amorphous In-Ga-Zn-O (In:Ga:Zn = 1:4:1), O vacancy holding one H (charge 0; as H on metal; the missing O was bonded to 3 Ga; nearest metals Ga at 1.8 Å, Ga at 2.1 Å, Ga at 2.3 Å, Zn at 2.8 Å and Ga at 3.1 Å) / DFT-HSE06 (remark: not checked against measurements; a learned potential made the glass) / energy relative to the mean of the two neighbouring charge states (positive if this form is never stable) 0.34 eV
low-density amorphous InGaZnO4 (4.75 g/cm³), interstitial H (charge 0; as H on metal; nearest metals Zn at 1.7 Å, In at 2.6 Å, In at 2.8 Å, In at 3.0 Å and Ga at 3.2 Å) / DFT-HSE06 (remark: not checked against measurements; a learned potential made the glass; the structure isn't a minimum in HSE06) / energy relative to the mean of the two neighbouring charge states (positive if this form is never stable, counting only the hydride at -1) 2.20 eV